Relaxed structures from a DFT study of interstitial H in amorphous In-Ta oxide (In:Ta = 5:1)

They can include metastable forms and reference structures, such as a clean host or a free molecule. Learned potentials proposed many of the starting structures, and made any amorphous part.

A periodic cell (HIn50O100Ta10, charge +1), relaxed in r2SCAN:
161
Lattice="12.9351 0 0 0 12.9351 0 0 0 12.9351" pbc="T T T"
In 2.316 1.302 0.025
In 10.129 3.511 0.113
In 9.997 8.244 0.159
In 3.176 4.755 0.281
Ta 11.32 0.673 0.421
In 6.959 5.905 0.537
O 2.923 8.392 0.591
O 9.696 12.435 0.745
O 3.447 2.868 0.958
O 6.167 8.698 1.19
O 11.359 4.69 1.295
O 8.617 6.984 1.299
O 0.385 9.877 1.289
O 7.147 11.902 1.339
O 12.201 12.219 1.319
In 5.416 0.064 1.351
O 6.252 2.019 1.366
O 0.092 6.572 1.433
O 3.979 11.253 1.477
O 10.611 1.993 1.613
O 9.948 9.419 1.901
O 1.977 0.696 2.043
O 2.752 5.79 2.012
In 1.811 11.533 2.05
In 1.25 8.082 2.065
In 4.362 9.291 2.13
O 5.962 5.316 2.369
In 7.874 8.868 2.409
In 5.107 3.318 2.465
In 11.719 10.407 2.6
In 8.753 12.063 2.651
O 0.823 3.929 2.85
Ta 12.298 5.261 2.872
O 2.462 9.454 2.989
In 0.825 1.89 3.231
O 8.591 3.854 3.203
In 9.089 5.864 3.168
O 5.226 0.149 3.398
O 10.983 6.652 3.41
In 10.145 2.472 3.65
O 7.844 10.48 3.686
O 0.52 11.543 3.737
O 3.522 3.642 3.793
Ta 2.377 5.288 3.835
O 7.683 7.324 3.835
O 12.76 8.946 3.781
O 11.87 1.295 3.902
O 0.691 6.329 3.917
In 5.564 6.684 3.917
O 5.294 8.788 3.931
O 11.37 4.139 4.139
O 10.475 11.432 4.075
O 8.131 0.465 4.26
O 6.144 2.611 4.4
O 3.605 6.466 4.462
Ta 6.261 0.707 4.771
In 1.484 9.878 4.836
In 12.087 12.515 5.037
O 1.624 1.38 5.098
In 11.816 7.727 5.076
O 3.274 10.962 5.052
In 7.581 3.914 5.199
In 9.015 10.312 5.349
O 9.024 5.495 5.419
O 1.779 4.487 5.632
In 5.111 10.009 5.623
O 9.358 2.663 5.718
In 3.093 2.782 5.663
O 6.326 5.745 5.66
O 9.805 8.412 5.778
O 4.41 1.035 5.904
O 5.94 11.928 5.947
In 2.542 12.652 5.918
In 7.936 7.272 5.969
In 10.654 4.477 6.134
O 1.865 8.251 6.054
O 7.147 9.3 6.423
O 0.644 11.557 6.406
O 11.792 6.272 6.544
In 9.088 0.767 6.652
O 11.238 0.439 6.765
O 6.887 1.125 6.785
O 12.079 9.3 6.76
O 8.937 11.626 6.959
O 12.144 3.561 7.153
In 0.595 5.12 7.245
O 3.956 6.632 7.21
O 4.073 3.454 7.291
O 7.087 3.865 7.372
In 5.263 5.12 7.436
Ta 5.294 0.202 7.531
O 4.228 9.348 7.458
Ta 2.767 7.933 7.642
In 12.673 1.654 7.691
O 3.569 12.25 7.705
O 1.816 1.367 7.845
In 10.613 8.121 7.822
O 8.627 6.962 7.934
Ta 0.099 10.499 8.005
In 7.613 10.516 8.151
O 1.48 6.602 8.404
O 1.591 9.598 8.396
O 8.817 1.611 8.695
O 6.083 11.786 8.746
Ta 7.959 3.31 8.899
In 3.103 2.759 9.021
O 6.326 6.174 9.036
O 9.029 9.187 9.009
O 4.878 1.315 9.089
O 9.43 4.372 9.085
O 1.159 3.869 9.154
O 0.318 12.026 9.175
O 11.556 6.961 9.254
O 11.698 9.776 9.3
In 4.539 9.931 9.412
In 2.206 12.801 9.354
Ta 7.664 7.482 9.477
O 11.935 1.626 9.63
O 3.911 4.567 9.707
O 3.292 8.098 9.717
O 6.528 9.092 9.665
In 2.068 5.502 10.14
In 10.118 0.815 10.151
O 6.838 3.583 10.34
O 3.707 11.686 10.272
In 10.446 5.648 10.376
O 9.01 12.018 10.386
In 10.001 10.249 10.572
In 5.52 0.081 10.705
O 2.153 1.585 10.716
O 8.836 6.908 10.748
In 12.469 8.223 10.661
In 5.347 5.513 10.813
H 12.308 12.678 10.784
In 0.234 2.777 10.889
O 1.029 6.925 11.341
O 11.51 4.172 11.45
O 1.291 9.439 11.356
O 11.705 12.371 11.496
O 7.177 0.97 11.582
Ta 2.719 8.155 11.647
O 4.309 9.374 11.605
O 6.466 7.073 11.699
O 3.469 6.305 11.764
O 6.135 11.263 11.756
O 10.113 1.649 12.017
O 1.406 4.3 12
O 11.203 6.888 12.029
O 11.377 9.55 11.983
In 6.463 9.178 12.066
O 8.567 9.628 12.136
In 3.684 11.257 12.332
In 6.77 2.813 12.439
In 0.057 10.864 12.425
In 8.05 12.062 12.379
O 4.303 0.403 12.507
In 12.732 5.551 12.634
O 5.439 4.521 12.661
O 1.775 12.013 12.75
O 12.933 1.647 12.759
O 8.249 4.249 12.868

A periodic cell (HIn50O100Ta10, charge +1), relaxed in HSE06:
161
Lattice="12.9351 0 0 0 12.9351 0 0 0 12.9351" pbc="T T T"
In 2.303 1.286 0.026
In 10.147 3.521 0.122
In 9.995 8.241 0.137
In 3.164 4.724 0.233
Ta 11.321 0.675 0.435
In 6.982 5.879 0.518
O 2.888 8.383 0.599
O 9.665 12.471 0.779
O 3.443 2.852 0.909
O 6.164 8.74 1.202
O 6.217 2.038 1.348
O 11.389 4.704 1.291
O 8.62 6.972 1.285
O 0.347 9.888 1.305
O 7.12 11.951 1.337
O 12.165 12.219 1.338
In 5.386 0.086 1.367
O 0.143 6.559 1.413
O 3.962 11.25 1.485
O 10.628 2.009 1.619
O 9.969 9.378 1.888
O 1.953 0.691 2.036
O 2.832 5.698 2.003
In 1.208 8.114 2.076
In 4.348 9.3 2.136
In 1.795 11.537 2.058
In 5.104 3.338 2.449
O 5.985 5.316 2.352
In 7.897 8.858 2.378
In 11.696 10.406 2.616
In 8.71 12.098 2.655
O 0.836 3.917 2.853
Ta 12.342 5.27 2.862
O 2.443 9.463 2.982
O 8.652 3.88 3.21
In 9.122 5.883 3.162
In 0.864 1.892 3.259
O 5.218 0.183 3.409
O 11.018 6.646 3.413
In 10.212 2.505 3.646
O 7.879 10.463 3.645
O 0.515 11.535 3.744
O 3.535 3.587 3.788
Ta 2.414 5.255 3.804
O 7.707 7.331 3.818
O 12.744 8.946 3.805
O 11.911 1.304 3.913
O 0.754 6.333 3.86
In 5.59 6.685 3.89
O 5.255 8.773 3.936
O 11.417 4.156 4.137
O 10.476 11.438 4.08
O 8.097 0.425 4.291
O 6.181 2.617 4.409
O 3.658 6.391 4.464
Ta 6.243 0.724 4.791
In 1.482 9.874 4.836
In 12.088 12.515 5.032
O 1.681 1.374 5.103
In 11.794 7.736 5.1
O 3.26 10.96 5.058
In 7.629 3.913 5.177
In 9.007 10.328 5.325
O 9.052 5.501 5.424
O 1.793 4.463 5.601
O 6.363 5.751 5.627
In 5.08 10 5.625
O 9.386 2.648 5.692
In 3.125 2.788 5.68
O 9.796 8.433 5.792
O 4.432 1.059 5.936
In 7.948 7.276 5.947
In 2.549 12.644 5.927
O 5.898 11.921 5.951
In 10.688 4.484 6.116
O 1.914 8.265 6.055
O 7.132 9.297 6.383
O 0.643 11.539 6.406
O 11.849 6.24 6.501
In 9.096 0.757 6.645
O 11.249 0.44 6.755
O 6.896 1.091 6.807
O 12.057 9.299 6.768
O 8.916 11.615 6.942
O 12.157 3.552 7.143
In 0.622 5.096 7.206
O 4.042 3.515 7.326
O 7.095 3.86 7.343
O 4.012 6.663 7.255
In 5.301 5.132 7.373
Ta 5.298 0.18 7.547
O 4.215 9.368 7.476
In 12.66 1.658 7.711
Ta 2.778 7.93 7.652
O 3.559 12.264 7.708
In 10.564 8.205 7.85
O 1.796 1.373 7.874
O 8.573 7.012 7.926
Ta 0.093 10.494 8.003
In 7.574 10.486 8.098
O 1.517 6.557 8.37
O 1.546 9.544 8.398
O 8.859 1.628 8.683
O 6.088 11.766 8.742
Ta 7.986 3.32 8.866
In 3.087 2.753 9.036
O 9.445 4.394 9.045
O 8.988 9.218 9.025
O 4.863 1.288 9.099
O 6.315 6.133 9.051
O 1.14 3.855 9.165
O 11.518 7.012 9.232
O 0.346 11.996 9.174
O 11.66 9.804 9.287
In 4.526 9.919 9.435
In 2.207 12.803 9.36
Ta 7.627 7.467 9.487
O 11.942 1.606 9.65
O 3.277 8.114 9.73
O 6.494 9.064 9.655
O 3.854 4.495 9.851
In 2.039 5.489 10.134
In 10.114 0.845 10.174
O 6.903 3.551 10.32
In 10.451 5.662 10.342
O 3.699 11.674 10.28
O 9.044 12.054 10.461
In 12.456 8.243 10.642
In 9.966 10.259 10.583
In 5.498 0.065 10.72
O 2.135 1.566 10.731
O 8.825 6.883 10.72
In 5.31 5.535 10.815
H 12.308 12.728 10.838
In 0.228 2.779 10.898
O 1.015 6.933 11.299
O 11.49 4.192 11.439
O 1.266 9.431 11.376
O 11.725 12.385 11.54
O 7.132 0.972 11.594
O 4.288 9.376 11.63
O 6.464 7.077 11.698
Ta 2.698 8.153 11.659
O 6.157 11.252 11.739
O 3.449 6.318 11.775
O 10.114 1.66 12.038
O 1.371 4.318 11.997
O 11.201 6.904 12.006
O 11.364 9.559 11.958
In 6.457 9.182 12.079
O 8.562 9.59 12.133
In 3.661 11.25 12.345
In 6.775 2.82 12.428
In 0.042 10.855 12.436
In 8.03 12.109 12.396
O 4.286 0.37 12.518
O 5.462 4.525 12.634
In 12.714 5.572 12.615
O 12.92 1.652 12.763
O 1.76 11.991 12.773
O 8.261 4.224 12.886

A periodic cell (HIn50O100Ta10, charge +1), relaxed in r2SCAN:
161
Lattice="12.9351 0 0 0 12.9351 0 0 0 12.9351" pbc="T T T"
In 10.159 3.265 0.006
In 2.297 1.299 0.057
In 3.178 4.721 0.271
Ta 11.399 0.422 0.444
In 10.042 7.971 0.353
In 6.926 5.763 0.57
O 2.939 8.203 0.719
O 12.472 9.57 0.715
O 3.427 2.844 0.939
O 11.416 4.546 1.15
O 9.858 12.085 1.105
O 6.141 8.853 1.225
In 5.364 0.036 1.335
O 0.168 6.493 1.344
O 8.529 6.831 1.322
O 6.155 2.009 1.393
O 7.225 12.137 1.359
O 10.477 1.818 1.547
O 3.968 11.274 1.455
In 0.909 8.331 1.726
O 12.417 12.262 1.696
O 9.787 9.152 2.036
O 2.812 5.625 2.062
In 4.25 9.33 2.121
O 2.034 0.866 2.172
In 1.663 11.79 2.164
In 11.339 10.491 2.318
O 5.875 5.253 2.391
In 4.993 3.28 2.509
In 7.745 8.874 2.496
Ta 12.27 5.173 2.716
O 2.137 9.73 2.672
In 8.638 12.159 2.845
O 0.798 3.91 2.879
In 8.984 5.776 3.132
O 10.895 6.599 3.103
O 8.469 3.779 3.215
O 5.243 0.103 3.404
In 0.753 1.91 3.375
In 10.055 2.433 3.574
O 12.639 9.138 3.642
Ta 2.289 5.32 3.849
O 7.551 7.257 3.796
O 7.737 10.508 3.764
O 11.789 1.297 3.904
O 3.454 3.664 3.883
O 0.558 6.331 3.87
In 5.422 6.633 3.901
O 5.146 8.755 3.896
O 11.272 4.147 4.017
O 10.422 11.386 4.126
O 0.861 11.776 4.253
O 8.077 0.52 4.439
O 6.044 2.615 4.448
O 3.45 6.582 4.476
In 11.716 7.641 4.702
In 1.541 9.765 4.704
Ta 6.141 0.728 4.833
O 3.306 10.828 5.085
In 11.98 12.506 5.068
In 7.512 3.905 5.239
O 1.481 1.435 5.293
O 8.997 5.523 5.347
In 8.863 10.294 5.469
In 5.198 9.981 5.635
O 9.302 2.725 5.714
In 3.037 2.782 5.733
O 1.739 4.531 5.682
O 6.227 5.724 5.667
O 9.914 8.46 5.665
O 4.307 0.974 5.893
In 7.843 7.255 5.881
In 2.392 12.539 5.862
In 10.631 4.455 6.041
O 5.896 11.932 5.987
O 1.742 8.414 6.215
O 11.765 6.35 6.351
O 7.134 9.198 6.381
O 11.165 0.651 6.637
In 9.037 0.821 6.66
O 6.761 1.163 6.888
O 0.404 11.813 6.946
O 8.819 11.689 6.98
O 12.117 3.647 7.145
O 3.775 6.576 7.215
O 4.137 3.399 7.296
In 0.555 5.192 7.272
O 7.102 3.883 7.42
In 5.221 5.131 7.492
O 4.252 9.35 7.505
Ta 5.212 0.149 7.555
In 12.711 1.714 7.567
In 10.56 7.81 7.616
Ta 2.817 8.024 7.694
O 3.474 12.199 7.666
O 8.633 6.891 7.793
O 12.073 9.201 7.799
O 1.828 1.426 7.965
O 1.383 6.725 8.487
Ta 12.679 10.894 8.464
In 7.95 10.862 8.663
O 8.873 1.471 8.758
O 1.447 9.506 8.806
O 6.065 11.762 8.776
Ta 7.962 3.171 8.907
O 11.061 11.666 8.913
In 3.144 2.807 9.048
O 6.256 6.362 8.973
O 9.193 9.12 8.989
O 1.225 3.969 9.125
O 9.403 4.253 9.1
O 11.503 6.616 9.077
O 4.739 1.195 9.165
Ta 7.727 7.533 9.327
In 2.354 12.886 9.409
O 12.069 1.58 9.55
In 4.743 9.896 9.47
O 4.02 4.649 9.615
H 1.852 9.802 9.642
In 0.017 7.954 9.678
O 3.423 8.081 9.723
O 6.716 9.18 9.748
O 0.725 11.761 9.902
In 10.402 0.458 10.063
In 2.171 5.53 10.163
O 6.828 3.581 10.317
O 3.793 11.593 10.31
In 10.362 5.556 10.405
O 8.885 11.827 10.425
O 12.099 9.655 10.494
O 8.686 6.748 10.626
In 10.133 10.148 10.671
O 2.197 1.675 10.793
In 0.259 2.744 10.849
In 5.491 5.493 10.798
In 5.545 12.9 10.781
O 1.139 7.113 11.266
O 11.509 4.082 11.398
O 7.156 0.978 11.582
O 1.888 9.678 11.555
Ta 2.962 8.118 11.741
O 4.513 9.312 11.703
O 3.549 6.222 11.766
O 6.411 11.23 11.801
O 1.392 4.363 11.944
O 6.422 7.038 11.881
O 11.402 12.064 11.877
O 10.067 1.307 12.002
O 11.119 6.866 11.966
In 0.184 10.846 11.971
In 6.664 9.16 12.134
O 8.88 9.371 12.17
In 3.497 11.168 12.346
O 4.243 0.312 12.492
In 6.745 2.772 12.467
In 12.705 5.619 12.478
In 8.208 12.245 12.465
O 5.433 4.446 12.631
O 12.886 1.535 12.766
O 8.297 4.131 12.853
O 1.667 12.049 12.926

A periodic cell (HIn50O100Ta10, charge +1), relaxed in HSE06:
161
Lattice="12.9351 0 0 0 12.9351 0 0 0 12.9351" pbc="T T T"
In 10.164 3.272 0.018
In 2.301 1.289 0.055
In 3.163 4.722 0.262
In 9.97 7.923 0.309
Ta 11.393 0.428 0.448
In 6.92 5.735 0.568
O 2.933 8.22 0.713
O 12.543 9.632 0.746
O 3.402 2.851 0.923
O 9.831 12.109 1.083
O 11.43 4.552 1.163
O 6.162 8.868 1.229
In 5.35 0.033 1.349
O 8.52 6.791 1.326
O 6.111 2.014 1.375
O 0.164 6.513 1.354
O 3.988 11.257 1.433
O 7.216 12.175 1.358
O 10.48 1.829 1.553
In 0.923 8.344 1.721
O 12.382 12.267 1.708
O 9.796 9.132 1.972
O 2.803 5.601 2.059
In 4.258 9.335 2.11
O 2.013 0.843 2.152
In 1.607 11.781 2.152
In 11.334 10.468 2.315
O 5.859 5.251 2.381
In 4.984 3.282 2.501
In 7.768 8.859 2.486
Ta 12.287 5.184 2.725
O 2.137 9.745 2.673
In 8.633 12.163 2.832
O 0.795 3.905 2.888
In 8.997 5.775 3.144
O 10.901 6.587 3.127
O 8.507 3.787 3.233
O 5.241 0.122 3.414
In 0.792 1.91 3.379
In 10.103 2.457 3.57
O 12.641 9.12 3.656
O 7.785 10.491 3.731
Ta 2.296 5.296 3.844
O 7.561 7.25 3.785
O 11.827 1.318 3.905
O 3.454 3.636 3.874
O 0.577 6.315 3.872
In 5.435 6.628 3.895
O 5.11 8.741 3.891
O 11.294 4.16 4.028
O 10.432 11.388 4.101
O 0.846 11.765 4.253
O 8.066 0.482 4.448
O 6.073 2.61 4.451
O 3.478 6.524 4.476
In 11.713 7.641 4.713
In 1.539 9.765 4.698
Ta 6.145 0.727 4.842
In 11.975 12.514 5.04
O 3.289 10.824 5.105
In 7.538 3.89 5.24
O 1.555 1.42 5.265
O 9.003 5.518 5.36
In 8.839 10.294 5.47
In 5.174 9.97 5.634
O 9.324 2.713 5.706
In 3.066 2.782 5.735
O 1.746 4.514 5.677
O 6.245 5.72 5.657
O 9.918 8.475 5.668
O 4.341 0.996 5.918
In 7.844 7.25 5.867
In 2.389 12.527 5.867
In 10.645 4.462 6.035
O 5.868 11.922 5.985
O 1.771 8.424 6.212
O 7.113 9.18 6.309
O 11.769 6.357 6.355
O 11.182 0.649 6.62
In 9.052 0.813 6.664
O 6.777 1.129 6.894
O 0.408 11.797 6.948
O 8.812 11.679 6.982
O 12.124 3.654 7.139
O 3.798 6.591 7.242
O 4.107 3.443 7.313
In 0.575 5.181 7.26
O 7.106 3.869 7.414
In 5.239 5.14 7.474
O 4.245 9.354 7.517
Ta 5.216 0.14 7.557
In 12.681 1.725 7.601
In 10.55 7.827 7.614
Ta 2.817 8.024 7.7
O 3.468 12.222 7.664
O 8.617 6.935 7.785
O 12.05 9.218 7.813
O 1.795 1.438 7.985
O 1.38 6.719 8.475
Ta 12.676 10.903 8.464
In 7.964 10.898 8.694
O 8.894 1.483 8.754
O 1.431 9.495 8.806
O 6.073 11.758 8.779
Ta 7.978 3.176 8.901
O 11.079 11.699 8.919
O 6.267 6.338 8.983
O 9.166 9.144 8.999
In 3.127 2.813 9.051
O 1.219 3.978 9.137
O 9.408 4.265 9.092
O 11.481 6.662 9.086
O 4.729 1.185 9.161
Ta 7.72 7.535 9.332
In 2.355 12.895 9.406
In 4.738 9.897 9.474
O 12.054 1.607 9.572
H 1.838 9.795 9.636
O 3.994 4.633 9.664
In 0.016 7.966 9.669
O 3.41 8.092 9.727
O 6.692 9.159 9.744
O 0.743 11.755 9.889
In 10.415 0.462 10.09
In 2.158 5.534 10.168
O 6.855 3.567 10.31
O 3.794 11.592 10.311
In 10.374 5.557 10.391
O 8.91 11.828 10.443
O 12.088 9.659 10.504
O 8.699 6.746 10.607
In 10.126 10.134 10.673
O 2.187 1.675 10.798
In 5.479 5.493 10.801
In 5.531 12.891 10.788
In 0.256 2.751 10.869
O 1.138 7.124 11.248
O 11.498 4.094 11.41
O 7.13 0.973 11.587
O 1.887 9.683 11.552
Ta 2.951 8.125 11.735
O 4.505 9.314 11.704
O 3.538 6.233 11.779
O 6.435 11.221 11.778
O 1.37 4.387 11.947
O 6.431 7.023 11.887
O 11.421 12.081 11.887
O 10.07 1.32 12.012
O 11.112 6.851 11.975
In 0.186 10.856 11.963
In 6.647 9.155 12.134
O 8.862 9.332 12.134
In 3.483 11.168 12.344
O 4.24 0.297 12.499
In 6.741 2.765 12.465
In 12.692 5.623 12.499
In 8.189 12.263 12.468
O 5.436 4.438 12.614
O 12.875 1.539 12.769
O 8.292 4.101 12.877
O 1.663 12.046 12.928

A periodic cell (HIn50O100Ta10, charge +1), relaxed in r2SCAN:
161
Lattice="12.9351 0 0 0 12.9351 0 0 0 12.9351" pbc="T T T"
In 2.256 1.278 0.004
In 10.122 3.477 0.098
In 9.986 8.215 0.171
Ta 11.222 0.6 0.331
In 3.189 4.682 0.279
In 6.94 5.87 0.57
O 2.843 8.446 0.572
O 9.568 12.449 0.818
O 3.417 2.805 0.971
O 6.125 8.73 1.227
O 0.344 9.914 1.204
O 11.365 4.67 1.281
O 8.591 6.984 1.308
O 7.045 11.853 1.342
O 12.137 12.226 1.327
In 5.356 0.075 1.357
O 6.237 2.008 1.389
O 0.076 6.577 1.414
O 3.912 11.269 1.478
O 10.53 1.966 1.565
O 9.935 9.39 1.906
O 1.921 0.681 2.017
O 2.76 5.743 1.987
In 1.171 8.128 2.048
In 1.735 11.529 2.002
In 4.352 9.355 2.203
O 5.934 5.308 2.387
In 7.861 8.881 2.414
In 5.095 3.304 2.496
In 11.673 10.432 2.578
In 8.647 12.088 2.677
O 0.808 3.926 2.852
Ta 12.286 5.258 2.863
O 2.421 9.457 2.975
In 0.794 1.881 3.216
O 8.559 3.87 3.208
In 9.072 5.874 3.177
O 5.19 0.194 3.409
O 10.97 6.661 3.385
In 10.117 2.474 3.598
O 12.739 8.963 3.748
O 7.803 10.477 3.713
O 0.492 11.546 3.716
O 3.506 3.642 3.811
Ta 2.366 5.292 3.812
O 7.659 7.336 3.838
O 11.842 1.309 3.892
O 0.681 6.337 3.891
In 5.547 6.694 3.924
O 5.28 8.799 3.985
O 11.335 4.149 4.113
O 10.437 11.428 4.085
O 8.09 0.484 4.279
O 6.127 2.641 4.429
O 3.58 6.49 4.438
Ta 6.225 0.737 4.789
In 1.475 9.896 4.825
In 11.773 7.754 5.045
In 12.059 12.514 5.011
O 1.611 1.374 5.083
O 3.295 10.944 5.051
In 7.58 3.93 5.213
O 9.013 5.52 5.42
In 8.967 10.338 5.389
O 1.767 4.514 5.628
O 9.354 2.675 5.703
In 3.051 2.797 5.69
O 6.32 5.772 5.675
In 5.146 10.018 5.683
O 9.788 8.433 5.765
O 4.392 1.063 5.924
O 5.919 11.959 5.948
In 2.553 12.648 5.882
In 7.922 7.313 5.97
In 10.644 4.488 6.117
O 1.838 8.308 6.104
O 0.658 11.513 6.363
O 11.776 6.303 6.523
O 7.176 9.351 6.524
O 11.253 0.443 6.743
In 9.101 0.797 6.664
O 6.871 1.138 6.818
O 12.056 9.299 6.759
O 8.955 11.666 6.981
O 12.156 3.587 7.106
In 0.583 5.158 7.236
O 3.916 6.624 7.212
O 4.062 3.487 7.302
O 7.091 3.859 7.388
In 5.27 5.138 7.433
Ta 5.28 0.206 7.541
O 4.222 9.348 7.493
In 12.677 1.679 7.65
Ta 2.767 7.949 7.663
O 3.547 12.264 7.695
O 1.823 1.409 7.824
In 10.614 8.104 7.812
O 8.648 6.962 7.918
Ta 0.09 10.503 7.982
In 7.743 10.634 8.334
O 1.453 6.633 8.432
O 1.583 9.619 8.502
O 8.863 1.577 8.714
O 6.037 11.763 8.752
Ta 7.981 3.261 8.894
In 3.097 2.779 9.025
O 9.434 4.352 9.037
O 6.313 6.215 9.027
O 4.853 1.316 9.104
O 1.149 3.886 9.142
O 9.089 9.162 9.07
O 0.301 12.05 9.077
O 11.538 6.912 9.243
O 11.734 9.776 9.324
In 2.179 12.829 9.331
In 4.609 9.95 9.428
Ta 7.69 7.495 9.452
O 11.908 1.697 9.558
O 3.292 8.101 9.733
O 6.57 9.1 9.72
O 3.898 4.577 9.759
In 10.233 0.669 10.143
In 2.046 5.501 10.136
H 1.523 9.791 10.229
O 8.881 11.943 10.217
O 6.869 3.58 10.346
O 3.644 11.655 10.267
In 10.415 5.601 10.365
In 10.061 10.319 10.641
In 5.465 0.074 10.717
O 2.138 1.596 10.703
O 8.785 6.84 10.746
In 12.408 8.163 10.659
In 5.437 5.431 10.807
In 0.203 2.746 10.865
O 1.332 9.564 11.173
O 11.51 4.158 11.443
O 1.056 7.001 11.378
O 7.122 0.932 11.607
O 4.311 9.354 11.616
O 11.336 12.29 11.604
Ta 2.813 8.046 11.672
O 6.106 11.23 11.717
O 3.523 6.29 11.812
O 6.422 7.039 11.776
O 10.014 1.65 11.957
O 1.409 4.328 11.973
O 11.173 6.848 12.016
O 11.416 9.484 11.998
In 6.47 9.151 12.095
O 8.576 9.634 12.165
In 3.643 11.229 12.331
In 12.872 11 12.359
In 7.996 12.036 12.383
O 4.252 0.374 12.503
In 6.8 2.78 12.464
In 12.714 5.525 12.638
O 12.867 1.604 12.711
O 5.429 4.46 12.667
O 1.724 12.011 12.698
O 8.243 4.245 12.883

A periodic cell (HIn50O100Ta10, charge +1), relaxed in HSE06:
161
Lattice="12.9351 0 0 0 12.9351 0 0 0 12.9351" pbc="T T T"
In 2.245 1.278 0.022
In 10.13 3.494 0.131
In 9.989 8.216 0.146
In 3.185 4.673 0.237
Ta 11.268 0.619 0.378
In 6.958 5.874 0.537
O 2.793 8.45 0.559
O 9.577 12.478 0.842
O 3.417 2.807 0.923
O 6.126 8.749 1.216
O 0.298 9.937 1.209
O 11.384 4.698 1.284
O 8.598 6.973 1.296
O 7.033 11.919 1.314
In 5.327 0.096 1.373
O 6.201 2.029 1.381
O 0.12 6.569 1.41
O 12.129 12.26 1.411
O 3.901 11.262 1.48
O 10.547 1.999 1.599
O 9.956 9.361 1.884
O 1.925 0.681 2.033
O 2.821 5.675 1.982
In 1.127 8.168 2.042
In 1.718 11.541 2.018
In 4.337 9.353 2.184
O 5.96 5.318 2.363
In 7.882 8.861 2.376
In 5.104 3.331 2.491
In 11.653 10.438 2.589
In 8.611 12.122 2.655
O 0.82 3.917 2.861
Ta 12.321 5.264 2.864
O 2.405 9.464 2.959
In 0.831 1.883 3.249
O 8.61 3.883 3.227
In 9.093 5.879 3.17
O 5.193 0.198 3.421
O 10.992 6.647 3.397
In 10.176 2.491 3.613
O 7.852 10.463 3.651
O 0.504 11.535 3.745
O 3.526 3.607 3.806
Ta 2.395 5.268 3.789
O 7.68 7.338 3.821
O 12.722 8.959 3.757
O 11.89 1.319 3.931
O 0.728 6.332 3.861
In 5.57 6.692 3.898
O 5.242 8.786 3.962
O 11.377 4.156 4.116
O 10.459 11.426 4.1
O 8.059 0.438 4.286
O 6.157 2.631 4.44
O 3.626 6.428 4.438
Ta 6.22 0.731 4.806
In 1.469 9.884 4.818
In 12.063 12.513 5.02
O 1.672 1.378 5.095
In 11.762 7.755 5.062
O 3.263 10.949 5.055
In 7.624 3.907 5.203
In 8.992 10.346 5.331
O 9.034 5.51 5.426
O 1.791 4.492 5.607
O 6.351 5.758 5.638
O 9.38 2.641 5.694
In 3.097 2.803 5.697
In 5.087 10.008 5.652
O 9.779 8.444 5.778
In 7.935 7.294 5.946
O 5.878 11.936 5.95
In 2.548 12.644 5.902
O 4.413 1.072 5.956
In 10.672 4.49 6.1
O 1.887 8.313 6.091
O 7.132 9.317 6.422
O 0.643 11.513 6.388
O 11.818 6.275 6.489
In 9.108 0.775 6.704
O 11.258 0.434 6.759
O 6.884 1.083 6.835
O 12.049 9.281 6.75
O 8.916 11.629 6.953
O 12.165 3.585 7.101
In 0.607 5.139 7.197
O 3.974 6.651 7.25
O 4.037 3.528 7.339
O 7.105 3.834 7.371
In 5.303 5.137 7.371
O 4.207 9.37 7.494
Ta 5.276 0.18 7.555
In 12.658 1.693 7.673
Ta 2.78 7.944 7.662
O 3.531 12.273 7.706
In 10.57 8.164 7.83
O 1.792 1.399 7.86
O 8.587 7 7.914
Ta 0.071 10.489 7.978
In 7.616 10.513 8.151
O 1.492 6.59 8.396
O 1.528 9.556 8.488
O 8.895 1.59 8.735
O 6.036 11.721 8.733
Ta 7.996 3.265 8.888
In 3.073 2.768 9.041
O 9.435 4.364 9.026
O 6.306 6.154 9.028
O 9.006 9.19 9.041
O 4.849 1.283 9.111
O 0.328 11.974 9.133
O 1.131 3.874 9.154
O 11.506 6.955 9.224
O 11.657 9.778 9.277
In 2.165 12.829 9.349
In 4.58 9.951 9.437
Ta 7.644 7.463 9.473
O 11.933 1.695 9.587
O 3.28 8.132 9.731
O 6.512 9.054 9.678
O 3.835 4.504 9.893
In 2.015 5.491 10.129
In 10.268 0.71 10.216
H 1.497 9.798 10.231
O 6.894 3.579 10.337
In 10.432 5.609 10.34
O 3.637 11.655 10.278
O 8.964 12.023 10.395
In 12.389 8.191 10.637
In 9.966 10.277 10.609
In 5.447 0.062 10.738
O 2.125 1.583 10.721
O 8.805 6.83 10.714
In 5.414 5.42 10.795
In 0.208 2.757 10.895
O 1.309 9.578 11.171
O 1.048 7.024 11.329
O 11.496 4.184 11.448
O 7.07 0.969 11.615
O 4.295 9.368 11.636
O 6.44 7.044 11.722
Ta 2.796 8.052 11.666
O 6.155 11.233 11.69
O 11.44 12.393 11.68
O 3.518 6.317 11.817
O 11.387 9.526 11.942
O 10.031 1.678 12.017
O 1.383 4.365 11.973
O 11.191 6.881 11.999
In 6.462 9.167 12.087
O 8.568 9.546 12.137
In 3.608 11.23 12.343
In 12.86 11.004 12.356
In 8.001 12.131 12.386
O 4.236 0.346 12.517
In 6.795 2.804 12.469
In 12.699 5.55 12.633
O 5.444 4.484 12.655
O 1.706 12.003 12.733
O 12.895 1.662 12.767
O 8.246 4.238 12.906
